DFT-PBEsol run on ScAgSe2 [P-421m], Cl substituting for Se, 1 in 16 (remark: doubtful: the moment doesn't fit the electron count, so bands are partly filled on this k-mesh) finished: net spin magnetisation per cell = 0.576 Bohr magnetons, largest on-site spin moment = 0.069 Bohr magnetons
HISS run on MnTe6Ti2, neutral Ti vacancy (V_Ti) in a sheet, 27-atom supercell finished: net spin magnetisation per cell = 7.71 Bohr magnetons, largest on-site spin moment = 3.854 Bohr magnetons
rev-vdW-DF2 run on SiO2 (silicon dioxide) [I-42d], Bi substituting for Si (Bi_Si), 1-in-16 replacement finished: net spin magnetisation per cell = 1 Bohr magnetons, largest on-site spin moment = 0.159 Bohr magnetons
r2SCAN+rVV10 run on ilmenite NiTiO3 [R-3], La substituting for Ti, 1 in 8 (remark: not the ground state) finished: net spin magnetisation per cell = 15 Bohr magnetons, largest on-site spin moment = 1.645 Bohr magnetons